First-principles data

1. RbCsGaF5 (space group Pmmm, no. 47): r2SCAN+D4 volume 19.9 Å³/atom